Simulation summary

1. Ru3 Sn7 (space group Im-3m, cubic), 119Sn Mössbauer spectroscopy: r²SCAN mean isomer shift δ with respect to CaSnO<sub>3</sub> or SnO<sub>2</sub> 1.99 mm/s